Calculated properties

Ca$_2$Cs$_2$PAs [No. 119] / HSE06 / energy difference ΔE with respect to the P4mm ordered configuration: -0.603 meV atom⁻¹
CdMn$_3$O$_4$ [No. 166] / HISS / max. atomic spin moment m$_s$: 4.322 Bohr magnetons
SrLaAsSe [P2/m] / r2SCAN / energy difference ΔE with respect to the R3m ordered configuration: 17.64 meV atom⁻¹
C$_8$H$_{20}$AuF$_6$N$_4$P [No. 12], pressure: 2 GPa / rev-vdW-DF2 (remark: doubtful: the k-points may have missed a band edge, or a crossing of bands) / computed minimum direct band gap: 3.479 eV
Pd3Cu3Ga2 [Pmmm] / PBEsol / formation energy: -0.40 eV atom⁻¹
Ga$_3$PAsSb [No. 156], +1% uniaxial deformation along [0001] / r2SCAN / E$_{strain}$: 0.957 meV atom⁻¹ / uniaxial stress (+ tensile, − compressive): 1.334 GPa
Ga$_2$CuPS$_2$ [No. 119] / PET-MAD-S 1.6 (machine-learned potential) / elastic modulus C$_{44}$: 50.30 GPa / Voigt-Reuss-Hill Poisson ratio ν$_{VRH}$: 0.288 / polycrystalline longitudinal elastic wave velocity v$_l$: 5.445 km/s / polycrystalline transverse sound velocity: 2.970 km/s / Debye temperature derived from elastic moduli: 368.2 K
NaLi2Rh3S6 [R-3] / GLLB-SC / orientationally averaged effective hole mass (harmonic average): 1.448 m0
SrPtIn [Pnma] / LDA / density of states within about 0.4 eV of the Fermi energy: 0.523 states/eV per atom
face-centered cubic Ar / HSEsol / computed VBM–CBM gap: 10.15 eV; vs measured: band gap 14.3 eV (solid, solid, not at room temperature)
ordered Mo$_{0.5}$W$_{0.5}$O$_3$ [No. 99], under uniaxial strain of -2.4% in the [110] direction, other dimensions fixed / rev-vdW-DF2 (remark: doubtful: the gap is so narrow that the bands may be inverted) / orientationally averaged effective hole mass (harmonic average): 1.929 m0
Al$_4$Ga$_3$CuCa$_2$ [No. 115] / PET-OMat-S (machine-learned potential) / V/N: 19.7 Å3/atom
PTlF$_6$ [No. 148] / TASK / orientationally averaged effective hole mass (harmonic average): 5.175 m0
PbZr$_2$La [No. 63] / r2SCAN+SOC / density of states within about 0.2 eV of the Fermi energy: 0.844 states/eV per atom
Mn3NiAl4 [Pmmm] / PBEsol / density of states within about 0.4 eV of the Fermi energy: 0.797 states/eV per atom / degree of spin polarisation around E$_F$: -59.09 % / max. atomic spin moment m$_s$: 1.958 Bohr magnetons
C$_8$H$_{21}$NO$_4$Te [No. 2] / r2SCAN+D3(BJ) (remark: doubtful) / electron effective mass m*: 2.36 m0